Computed values

r²SCAN+rVV10//rev-vdW-DF2 predicts that the conversion of adsorbed C5H4Et and one O adatom into the adsorbates cyclo[C(CHCH3)CHCHCHCH] and OH on Mo(110) (remark: the same calculation in rev-vdW-DF2 missed its lab check) has an Ea relative to separately adsorbed reactants of 1.13 eV. RPBE//rev-vdW-DF2 gives *CH3C(CH2)CC(CH2)CH3 + *O → *CH3C(CH)CC(CH2)CH3 + *OH on Ru(10-11) an Ea relative to separately adsorbed reactants of 1.22 eV.